crystal & space group & case & experimental value & method & remark & result \\
\hline
Tl2SnF6 & Fm-3m, cubic & - & - & MS2 & - & calculated Eg 4.49 eV \\
MgCd3TeSe3 & Cm & - & - & PET-OMAD-S (machine-learned potential) & - & lowest zone-center optical phonon frequency (negative if imaginary) 29.09 cm^-1 \\
ScGa2AlN4 & Pm, monoclinic & at 6 GPa & - & r2SCAN & - & cell length a 5.150 Å; lattice parameter b 3.212 Å; c lattice constant 5.581 Å; D_calc 4.809 g/cm3; ⟨dNN⟩ 1.913 Å; minimum first-shell distance around Ga 1.901 Å \\
brookite TiO2 & - & +1.5% biaxial strain in the (001) plane & - & r2SCAN & - & longest Ti bond length in the first coordination shell 2.049 Å; strain perpendicular to the (001) plane -1.439 % \\
FeNb2S6 & Cm, monoclinic & +1.6% uniaxial strain along [010] & - & rVV10 & - & volume 18.9 A^3/atom \\
CoRhAs2 & P21/m, monoclinic & - & - & PET-OMat-S (machine-learned potential) & - & formation energy -0.37 eV per atom \\
AgPbSeF & P4/nmm & - & - & optB88-vdW & - & harmonic mean of the directional hole effective masses 0.603 mₑ \\
CuAu-type CuGaS2 & - & - & CuGaS2 (phase not stated): band gap 2.4 eV (approximate) & r2SCAN & - & calculated Eg 0.90 eV \\
SrCdW2O8 & I-4, tetragonal & - & - & PBEsol & - & formation energy -2.27 eV per atom \\
MgZnSeTe & R3m, rhombohedral & - & - & PET-MAD-S 1.6 (machine-learned potential) & - & Hill shear modulus 19.67 GPa; Hill-averaged Young's modulus 51.23 GPa; C11 70.22 GPa; C12 27.29 GPa; C13 26.74 GPa; C33 87.53 GPa \\
K2HgSiTe4 & P42/mcm, tetragonal & P-42m order with 0% unlike pairs & - & HSE06 & - & D_calc 5.274 g/cm3; ⟨dNN⟩ 2.903 Å; cell length a 8.686 Å; c lattice constant 6.820 Å \\
VB3 & R-3m, rhombohedral & - & - & PET-MAD-S 1.6 (machine-learned potential) & - & lowest zone-center optical phonon frequency (negative if imaginary) 209.4 cm^-1 \\
NpCuSbO & P4/nmm, tetragonal & - & - & r2SCAN & doubtful: it includes the strain energy of another functional's geometry & formation energy -1.62 eV per atom \\
Fe2CoAlC & P4/mmm, tetragonal & - & - & LDA & - & mean density of states in a window of roughly ±0.2 eV centred on EF 0.953 states/eV per atom; spin polarization around the Fermi energy -10.55 %; largest local spin magnetic moment μ_spin 0.241 μB \\
HgZn6Se7 & R3m & - & - & PBEsol & - & C13 39.33 GPa; C33 114.5 GPa; C44 22.46 GPa; Poisson's ratio from the Hill-averaged bulk and shear moduli 0.319; speed of sound (longitudinal, polycrystalline) 4.058 km s⁻¹; polycrystalline shear wave velocity 2.093 km s⁻¹ \\
spinel Ni2GeO4 & - & -1.5% uniaxial strain along [110] & - & HSE06 & - & net magnetic moment μ 0.57 μB per atom \\
Mn5Ru & P-62m, hexagonal & - & - & r2SCAN & - & D_calc 9.462 g/cm3; ⟨dNN⟩ 2.470 Å; cell length a 4.356 Å; c lattice constant 4.013 Å; Ru-site bond length averaged over the 12 nearest neighbours 2.510 Å \\
SrMgAl4 & P6/mmm, hexagonal & - & - & r2SCAN & - & mean density of states in a window of roughly ±0.2 eV centred on EF 0.469 states/eV per atom; Hill shear modulus 27.68 GPa; Hill-averaged Young's modulus 69.58 GPa; Poisson's ratio from the Hill-averaged bulk and shear moduli 0.257; speed of sound (longitudinal, polycrystalline) 5.579 km s⁻¹; polycrystalline shear wave velocity 3.191 km s⁻¹ \\
SrLi2Au2Al2 & R-3m, rhombohedral & - & - & HSE06 & - & mean density of states in a window of roughly ±0.2 eV centred on EF 0.382 states/eV per atom; C11 99.31 GPa; C12 58.07 GPa; C13 22.93 GPa; C33 24.81 GPa; C44 -1.47 GPa \\
In2ZrSe3 & P21/m, monoclinic & +1.2% biaxial strain in the (010) plane & - & r2SCAN+rVV10 & - & longest In bond length in the first coordination shell 3.617 Å; strain perpendicular to the (010) plane -0.328 % \\
MgCd2Te3 & Cc, monoclinic & +0.5% uniaxial strain along [010] & - & MACE-MPA-0 (machine-learned potential) & - & volume 36.1 A^3/atom \\
Gd3Pb7 & Cmmm, orthorhombic & - & - & PBEsol & - & lowest zone-center optical phonon frequency (negative if imaginary) 28.18 cm^-1 \\
FePd6Sb & P4/mmm, tetragonal & - & - & PBEsol & - & mean density of states in a window of roughly ±0.2 eV centred on EF 0.660 states/eV per atom; spin polarization around the Fermi energy -42.26 %; largest local spin magnetic moment μ_spin 3.441 μB \\
CoCu & R-3m & at 10 GPa & - & r2SCAN & - & cell length a 2.437 Å; c lattice constant 12.48 Å; D_calc 9.507 g/cm3; ⟨dNN⟩ 2.437 Å \\